Calculated properties

Within r2SCAN+rVV10, W(NtBu)2(NMe2)2 adsorbed on fluorinated bixbyite Y2O3(111), with 3.1 bridging F per nm² (associative (non-dissociative) adsorption at 0.52 nm⁻²) is found to have a d$_{min}$(C_ads-Y_surf) of 2.96 Å, a d$_{min}$(N_ads-Y_surf) of 2.56 Å, a d$_{min}$(W_ads-O_surf) of 2.10 Å, a largest change in W–N bond distance upon adsorption of 0.117 Å, a largest change in C–N bond distance upon adsorption of 0.038 Å and a largest change in C–H bond distance upon adsorption of 0.013 Å.